With LDA, we obtain for the point defect Bi_Mg in MgTiF₆ (R3̄, no. 148) (1 of 4 replaced) a net spin moment of the cell of 1 μB and a largest spin moment on one atom of 0.266 μB.
With HSE06, we obtain for the (112̄0) surface of CaHgBr₂ (R3̄m, no. 166) (d_slab = 14.5 Å) (remark: doubtful: the result may owe much to the strain of another method's geometry) an ionization energy of 4.9 eV.
With r²SCAN, we obtain for the point defect Cd_Tl in Tl₂PdCl₃Br (Amm2, no. 38) (1 of 8 replaced) a substitution energy of 1.0 eV.
Calculations on CsRb2Au3SbAs (Cm) with GGA-PBEsol yield a volume of 32 Å³/atom.